Computed values

| compound | system | method | remark | result |
|---|---|---|---|---|
| amorphous 3:1:1 indium-gallium-zinc oxide | O atom (bonded to 3 In and 1 Ga; 3.96 Å from the defect) at an O vacancy holding two H (charge 0; as two H on metals; the missing O was bonded to 3 In and 1 Zn; nearest metals In at 2.1 Å, In at 2.1 Å, Zn at 2.3 Å, In at 2.5 Å and Zn at 2.9 Å) | LAK on r2SCAN geometries | such values missed their lab check; a learned potential made the glass | ¹⁷O QCC (C_Q) 1.71 MHz |
| non-crystalline Ga-Zn oxide of metal composition Ga:Zn = 2:1 | O atom (bonded to 2 Ga; 3.47 Å from the defect) at interstitial H (charge -1; as a hydroxyl; nearest metals Zn at 2.3 Å, Ga at 2.5 Å, Ga at 3.1 Å, Zn at 3.4 Å and Ga at 3.4 Å) | LAK on r2SCAN geometries | such values missed their lab check; a learned potential made the glass; metals trap two of the electrons; the sign means little, as η is near 1 | ¹⁷O QCC (C_Q) -4.71 MHz |
| amorphous 3:2:1 indium-gallium-zinc oxide | O atom (bonded to 3 In and 1 Ga; 2.51 Å from the defect) at an O vacancy holding one H (charge +1; as H on metal; the missing O was bonded to 2 In, 1 Ga and 1 Zn; nearest metals Ga at 1.8 Å, Zn at 2.1 Å, In at 2.2 Å, In at 2.5 Å and In at 3.4 Å) | LAK on r2SCAN geometries | such values missed their lab check; a learned potential made the glass | ¹⁷O QCC (C_Q) 2.42 MHz |
| non-crystalline In-Ga oxide of metal composition In:Ga = 2:1 | O atom (bonded to 4 In at 2.07 to 2.28 Å), defect-free, quenched sample 6 | DFT (r2SCAN) | such values missed their lab check; a learned potential made the glass | ¹⁷O QCC (C_Q) -3.18 MHz; asymmetry parameter η of the electric field gradient tensor 0.70 |
| non-crystalline In-Zn oxide of metal composition In:Zn = 1:3 | O atom (bonded to 2 In and 1 Zn; 3.71 Å from the defect) at an O vacancy with one H 3.4 Å away (charge -1; as H on metal; the missing O was bonded to 4 Zn; the metals nearest to the vacant site are In at 1.8 Å, Zn at 1.9 Å, Zn at 1.9 Å, Zn at 2.7 Å and Zn at 3.1 Å) | LAK on r2SCAN geometries | such values missed their lab check; a learned potential made the glass; it may ionize in a larger cell; metals trap two of the electrons, and in HSE06 such forms are almost never as stable as charge +1; the sign means little, as η is near 1 | ¹⁷O QCC (C_Q) -2.99 MHz |
| amorphous In-Ga-Zn oxide (In:Ga:Zn = 2:1:2) | O atom (neighbours In at 2.09 Å (which has 4 O), In at 2.12 Å (5 O), Zn at 2.17 Å (4 O), In at 2.18 Å (5 O); 2.32 Å from the defect) at an O vacancy (charge +2; the missing O was bonded to 2 In, 1 Ga and 1 Zn; nearest metals Ga at 2.1 Å, Zn at 2.4 Å, In at 2.4 Å, In at 2.7 Å and Ga at 3.0 Å) | DFT (r2SCAN) | such values missed their lab check; a learned potential made the glass; includes a lasting rearrangement of the glass | ¹⁷O QCC (C_Q) 1.49 MHz; asymmetry parameter η of the electric field gradient tensor 0.61 |
| non-crystalline In-Zn oxide of metal composition In:Zn = 1:1 | O atom (bonded to 3 In and 1 Zn; 3.96 Å from the defect) at an O vacancy (charge +2; the missing O was bonded to 4 In; nearest metals In at 1.7 Å, In at 2.5 Å, In at 2.7 Å, In at 2.7 Å and Zn at 3.5 Å) | HSE06 on r2SCAN geometries | such values missed their lab check; a learned potential made the glass; the structure isn't a minimum in HSE06 | ¹⁷O QCC (C_Q) -3.04 MHz |
| amorphous 2:1:3 indium-gallium-zinc oxide | O atom (bonded to 4 Zn; 3.95 Å from the defect) at interstitial H (charge +1; as a hydroxyl; nearest metals Zn at 2.4 Å, In at 2.7 Å, In at 2.7 Å, Zn at 2.9 Å and Zn at 3.0 Å) | DFT (r2SCAN) | such values missed their lab check; a learned potential made the glass | ¹⁷O QCC (C_Q) 1.73 MHz; asymmetry parameter η of the electric field gradient tensor 0.61 |
| non-crystalline In-Zn oxide of metal composition In:Zn = 1:2 | O atom (bonded to 2 In and 2 Zn; to 3 In and 2 Zn without the defect; 3.07 Å from the defect) at an O vacancy (charge 0; the missing O was bonded to 2 In and 1 Zn; nearest metals In at 1.6 Å, Zn at 1.6 Å, In at 2.1 Å, Zn at 2.9 Å and Zn at 3.2 Å) | HSE06 on r2SCAN geometries | such values missed their lab check; a learned potential made the glass | ¹⁷O QCC (C_Q) -1.91 MHz |
| amorphous 1:2:1 indium-gallium-zinc oxide | O atom (bonded to 2 Ga and 1 Zn; 3.23 Å from the defect) at interstitial H (charge -1; as a hydroxyl; nearest metals Zn at 2.5 Å, Ga at 2.5 Å, Ga at 2.6 Å, Zn at 2.9 Å and Ga at 3.1 Å) | LAK on r2SCAN geometries | such values missed their lab check; a learned potential made the glass; it may ionize in a larger cell; metals trap two of the electrons, and in HSE06 such forms are almost never as stable as charge +1; includes a lasting rearrangement of the glass | ¹⁷O QCC (C_Q) 4.59 MHz |
| amorphous 10:1:1 indium-gallium-zinc oxide | O atom (bonded to 1 In and 3 Zn; 3.78 Å from the defect) at interstitial H (charge +1; as a hydroxyl; nearest metals In at 2.6 Å, Ga at 2.7 Å, In at 2.7 Å, In at 3.3 Å and In at 3.4 Å) | HSE06 on r2SCAN geometries | such values missed their lab check; a learned potential made the glass; includes a lasting rearrangement of the glass | ¹⁷O QCC (C_Q) -1.87 MHz |
| non-crystalline Ga-Zn oxide of metal composition Ga:Zn = 1:1 | O atom (bonded to 1 Ga and 2 Zn; 2.89 Å from the defect) at an O vacancy with one H 2.5 Å away (charge -1; as H on metal; the missing O was bonded to 1 Ga and 2 Zn; the metals nearest to the vacant site are Ga at 1.6 Å, Zn at 1.7 Å, Zn at 2.2 Å, Ga at 2.9 Å and Ga at 3.3 Å) | LAK on r2SCAN geometries | such values missed their lab check; a learned potential made the glass; metals trap two of the electrons; the sign means little, as η is near 1 | ¹⁷O QCC (C_Q) 4.82 MHz |
| non-crystalline In-Zn oxide of metal composition In:Zn = 2:1 | O atom (bonded to 3 In and 1 Zn; 3.62 Å from the defect) at interstitial H (charge -1; as a hydroxyl; nearest metals In at 2.2 Å, In at 2.5 Å, Zn at 2.5 Å, In at 2.9 Å and Zn at 3.2 Å) | HSE06 on r2SCAN geometries | such values missed their lab check; a learned potential made the glass; it may ionize in a larger cell; metals trap two of the electrons, and in HSE06 such forms are almost never as stable as charge +1 | ¹⁷O QCC (C_Q) 2.63 MHz |
| non-crystalline In-Ga oxide of metal composition In:Ga = 1:1 | O atom (bonded to 2 In and 2 Ga; to 1 In and 2 Ga without the defect; 4.00 Å from the defect) at interstitial H (charge +1; as a hydroxyl; nearest metals Ga at 2.5 Å, In at 2.7 Å, In at 2.7 Å, Ga at 2.8 Å and In at 3.1 Å) | HSE06 on r2SCAN geometries | such values missed their lab check; a learned potential made the glass | ¹⁷O QCC (C_Q) 3.73 MHz |
| non-crystalline In-Ga oxide of metal composition In:Ga = 1:5 | O atom (bonded to 3 Ga; to 2 Ga without the defect; 3.94 Å from the defect) at interstitial H (charge +1; as a hydroxyl; nearest metals Ga at 2.3 Å, Ga at 2.5 Å, Ga at 2.6 Å, Ga at 3.0 Å and Ga at 3.2 Å) | DFT (r2SCAN) | such values missed their lab check; a learned potential made the glass | ¹⁷O QCC (C_Q) 5.57 MHz; asymmetry parameter η of the electric field gradient tensor 0.22 |
| amorphous In-Ga-Zn oxide (In:Ga:Zn = 4:1:1) | O atom (bonded to 3 In and 1 Zn; 3.31 Å from the defect) at an O vacancy (charge +2; the missing O was bonded to 2 In and 1 Ga; nearest metals In at 2.5 Å, Ga at 2.6 Å, In at 2.6 Å, In at 3.2 Å and In at 3.5 Å) | LAK on r2SCAN geometries | such values missed their lab check; a learned potential made the glass; the sign means little, as η is near 1 | ¹⁷O QCC (C_Q) 3.12 MHz |